We ran r²SCAN with spin–orbit coupling on conduction electrons in SmMgIn in P-62m, no. 189 (remark: The undoped crystal's own electrons and holes change the coefficient by 10 μV/K or more up to 10²¹ per cm³ at 300 K, up to 10²¹ at 600 K and up to 10²¹ at 900 K, and the second set's often at heavier doping and lower temperature too. Those values hang on the overlap, and on giving electrons and holes the same relaxation time. r2SCAN can close a real gap. In the DFT code and without spin-orbit coupling, HSE06 gives these bands no gap) and found that its (PF/τ)_max (300 K) is 2.9 ×10¹⁰ W/(m K² s), its (PF/τ)_max (600 K) is 9.2 ×10¹⁰ W/(m K² s) and its (PF/τ)_max (900 K) is 14 ×10¹⁰ W/(m K² s). We ran r²SCAN with spin–orbit coupling on electrons in ScGaS3 in Pnma and found that its (PF/τ)_max (300 K) is 11 ×10¹⁰ W/(m K² s), its (PF/τ)_max (600 K) is 28 ×10¹⁰ W/(m K² s) and its (PF/τ)_max (900 K) is 39 ×10¹⁰ W/(m K² s). We ran r²SCAN with spin–orbit coupling on conduction electrons in YPSe2S2 in P-1, no. 2 and found that its (PF/τ)_max (300 K) is 8.7 ×10¹⁰ W/(m K² s), its (PF/τ)_max (600 K) is 19 ×10¹⁰ W/(m K² s) and its (PF/τ)_max (900 K) is 28 ×10¹⁰ W/(m K² s). We ran r²SCAN with spin–orbit coupling on electrons in ZnGeAs2 in P-4m2 (remark: The undoped crystal's own electrons and holes change the coefficient by 10 μV/K or more up to 10¹⁹ per cm³ at 300 K, up to 10²⁰ at 600 K and up to 10²⁰ at 900 K, and the second set's often at heavier doping and lower temperature too. Those values hang on the overlap, and on giving electrons and holes the same relaxation time. r2SCAN can close a real gap) and found that its (PF/τ)_max (300 K) is 3.9 ×10¹⁰ W/(m K² s), its (PF/τ)_max (600 K) is 18 ×10¹⁰ W/(m K² s) and its (PF/τ)_max (900 K) is 40 ×10¹⁰ W/(m K² s). When holes in DyAgTe2 in P-421m is calculated with r²SCAN with spin–orbit coupling (remark: The undoped crystal's own electrons and holes change the coefficient by 10 μV/K or more up to 10¹⁸ per cm³ at 900 K, and the second set's often at heavier doping and lower temperature too. Those values hang on the gap, and on giving electrons and holes the same relaxation time. r2SCAN usually makes a gap too narrow. In the DFT code and without spin-orbit coupling, HSE06 gives these bands a gap of 1.42 eV), the (PF/τ)_max (300 K) is 6.1 ×10¹⁰ W/(m K² s), the (PF/τ)_max (600 K) is 24 ×10¹⁰ W/(m K² s) and the (PF/τ)_max (900 K) is 48 ×10¹⁰ W/(m K² s). We ran r²SCAN with spin–orbit coupling on holes in ordered Sb2Se1.5S1.5 in P21/m, no. 11 (remark: The undoped crystal's own electrons and holes change the coefficient by 10 μV/K or more up to 10¹⁸ per cm³ at 900 K, and the second set's often at heavier doping and lower temperature too. Those values hang on the gap, and on giving electrons and holes the same relaxation time. r2SCAN usually makes a gap too narrow. HSE06 gives these bands a gap of 1.47 eV) and found that its (PF/τ)_max (300 K) is 6.5 ×10¹⁰ W/(m K² s), its (PF/τ)_max (600 K) is 14 ×10¹⁰ W/(m K² s) and its (PF/τ)_max (900 K) is 25 ×10¹⁰ W/(m K² s). When conduction electrons in pyrochlore AgSbO3 is calculated with HSE06 with spin–orbit coupling, the (PF/τ)_max (300 K) is 2.1 ×10¹⁰ W/(m K² s), the (PF/τ)_max (600 K) is 5.9 ×10¹⁰ W/(m K² s) and the (PF/τ)_max (900 K) is 11 ×10¹⁰ W/(m K² s). When electrons in Cs(NH3)NH2 in Pnma is calculated with r²SCAN with spin–orbit coupling, the (PF/τ)_max (300 K) is 2.7 ×10¹⁰ W/(m K² s), the (PF/τ)_max (600 K) is 7.4 ×10¹⁰ W/(m K² s) and the (PF/τ)_max (900 K) is 14 ×10¹⁰ W/(m K² s). When conduction electrons in K4SiO4 in P21/c, no. 14 is calculated with HSE06 with spin–orbit coupling, the (PF/τ)_max (300 K) is 2.9 ×10¹⁰ W/(m K² s), the (PF/τ)_max (600 K) is 8.2 ×10¹⁰ W/(m K² s) and the (PF/τ)_max (900 K) is 14 ×10¹⁰ W/(m K² s). When holes in Ba2ZnBi2 in Ibam, no. 72 is calculated with r²SCAN with spin–orbit coupling (remark: The undoped crystal's own electrons and holes change the coefficient by 10 μV/K or more up to 10²⁰ per cm³ at 300 K, up to 10²⁰ at 600 K and up to 10²⁰ at 900 K, and the second set's often at heavier doping and lower temperature too. Those values hang on the overlap, and on giving electrons and holes the same relaxation time. r2SCAN can close a real gap. HSE06 gives these bands no gap), the (PF/τ)_max (300 K) is 3.0 ×10¹⁰ W/(m K² s), the (PF/τ)_max (600 K) is 9.0 ×10¹⁰ W/(m K² s) and the (PF/τ)_max (900 K) is 15 ×10¹⁰ W/(m K² s). We ran r²SCAN with spin–orbit coupling on holes in 3R-MoTe2 in R3m, no. 160 (remark: The undoped crystal's own electrons and holes change the coefficient by 10 μV/K or more up to 10¹⁹ per cm³ at 900 K, and the second set's often at heavier doping and lower temperature too. Those values hang on the gap, and on giving electrons and holes the same relaxation time. r2SCAN usually makes a gap too narrow. HSE06 gives these bands a gap of 1.18 eV) and found that its (PF/τ)_max (300 K) is 12 ×10¹⁰ W/(m K² s), its (PF/τ)_max (600 K) is 33 ×10¹⁰ W/(m K² s) and its (PF/τ)_max (900 K) is 53 ×10¹⁰ W/(m K² s). When conduction electrons in Cu2CdSiSeS3 in Cm, no. 8 is calculated with HSE06 with spin–orbit coupling, the maximum power factor per unit relaxation time (PF/τ) for Seebeck magnitudes ≥ 100 μV/K at 900 K is 9.3 ×10¹⁰ W/(m K² s). When electrons in Ba6ZrO8 in Fm-3m is calculated with HSE06 with spin–orbit coupling, the (PF/τ)_max (300 K) is 11 ×10¹⁰ W/(m K² s), the (PF/τ)_max (600 K) is 38 ×10¹⁰ W/(m K² s) and the (PF/τ)_max (900 K) is 70 ×10¹⁰ W/(m K² s). When conduction electrons in Ag2HgSnS4 in I-42m, no. 121 is calculated with r²SCAN with spin–orbit coupling (remark: The undoped crystal's own electrons and holes change the coefficient by 10 μV/K or more up to 10¹⁸ per cm³ at 600 K and up to 10¹⁹ at 900 K, and the second set's often at heavier doping and lower temperature too. Those values hang on the gap, and on giving electrons and holes the same relaxation time. r2SCAN usually makes a gap too narrow. HSE06 gives these bands a gap of 0.96 eV), the maximum power factor per unit relaxation time (PF/τ) for Seebeck magnitudes ≥ 100 μV/K at 900 K is 5.7 ×10¹⁰ W/(m K² s). We ran r²SCAN with spin–orbit coupling on conduction electrons in rhombohedral AlF3 and found that its (PF/τ)_max (300 K) is 3.1 ×10¹⁰ W/(m K² s), its (PF/τ)_max (600 K) is 8.7 ×10¹⁰ W/(m K² s) and its (PF/τ)_max (900 K) is 16 ×10¹⁰ W/(m K² s). We ran r²SCAN with spin–orbit coupling on conduction electrons in Dion–Jacobson RbCa2Ta3O10 and found that its (PF/τ)_max (300 K) is 3.9 ×10¹⁰ W/(m K² s), its (PF/τ)_max (600 K) is 12 ×10¹⁰ W/(m K² s) and its (PF/τ)_max (900 K) is 21 ×10¹⁰ W/(m K² s). We ran r²SCAN with spin–orbit coupling on holes in SrBi2Ta2O9 in Cmc21, no. 36 and found that its (PF/τ)_max (300 K) is 17 ×10¹⁰ W/(m K² s), its (PF/τ)_max (600 K) is 29 ×10¹⁰ W/(m K² s) and its (PF/τ)_max (900 K) is 36 ×10¹⁰ W/(m K² s). We ran r²SCAN with spin–orbit coupling on holes in Li16Ta2ON8 in R-3 and found that its (PF/τ)_max (300 K) is 16 ×10¹⁰ W/(m K² s), its (PF/τ)_max (600 K) is 17 ×10¹⁰ W/(m K² s) and its (PF/τ)_max (900 K) is 16 ×10¹⁰ W/(m K² s). We ran r²SCAN with spin–orbit coupling on conduction electrons in orthorhombic LaInO3 and found that its (PF/τ)_max (300 K) is 2.9 ×10¹⁰ W/(m K² s), its (PF/τ)_max (600 K) is 7.9 ×10¹⁰ W/(m K² s) and its (PF/τ)_max (900 K) is 14 ×10¹⁰ W/(m K² s). When holes in Ca10(PO4)6Se in P-3, no. 147 is calculated with HSE06 with spin–orbit coupling (remark: The holes are so heavy that they may hop rather than move in bands, which the calculation assumes), the (PF/τ)_max (300 K) is 1.5 ×10¹⁰ W/(m K² s), the (PF/τ)_max (600 K) is 0.97 ×10¹⁰ W/(m K² s) and the (PF/τ)_max (900 K) is 0.78 ×10¹⁰ W/(m K² s). We ran HSE06 with spin–orbit coupling on conduction electrons in Rb2LiVO4 in Cmc21, no. 36 (remark: The electrons are so heavy that they may hop rather than move in bands, which the calculation assumes) and found that its (PF/τ)_max (300 K) is 7.9 ×10¹⁰ W/(m K² s), its (PF/τ)_max (600 K) is 8.6 ×10¹⁰ W/(m K² s) and its (PF/τ)_max (900 K) is 7.5 ×10¹⁰ W/(m K² s). We ran r²SCAN with spin–orbit coupling on electrons in Ca2Sb2O2Se3 in C2/m (remark: The undoped crystal's own electrons and holes change the coefficient by 10 μV/K or more up to 10¹⁸ per cm³ at 600 K and up to 10¹⁹ at 900 K, and the second set's often at heavier doping and lower temperature too. Those values hang on the gap, and on giving electrons and holes the same relaxation time. r2SCAN usually makes a gap too narrow. HSE06 gives these bands a gap of 0.63 eV) and found that its (PF/τ)_max (300 K) is 20 ×10¹⁰ W/(m K² s), its (PF/τ)_max (600 K) is 55 ×10¹⁰ W/(m K² s) and its (PF/τ)_max (900 K) is 84 ×10¹⁰ W/(m K² s). When conduction electrons in GaTiSbO6 in P42nm, no. 102 is calculated with r²SCAN with spin–orbit coupling, the (PF/τ)_max (300 K) is 5.3 ×10¹⁰ W/(m K² s), the (PF/τ)_max (600 K) is 15 ×10¹⁰ W/(m K² s) and the (PF/τ)_max (900 K) is 27 ×10¹⁰ W/(m K² s). When holes in Ba2Mg2Sb3 in C2/m is calculated with r²SCAN with spin–orbit coupling (remark: The undoped crystal's own electrons and holes change the coefficient by 10 μV/K or more up to 10¹⁸ per cm³ at 600 K and up to 10¹⁹ at 900 K, and the second set's often at heavier doping and lower temperature too. Those values hang on the gap, and on giving electrons and holes the same relaxation time. r2SCAN usually makes a gap too narrow. HSE06 gives these bands a gap of 0.68 eV), the (PF/τ)_max (300 K) is 6.8 ×10¹⁰ W/(m K² s), the (PF/τ)_max (600 K) is 12 ×10¹⁰ W/(m K² s) and the (PF/τ)_max (900 K) is 15 ×10¹⁰ W/(m K² s).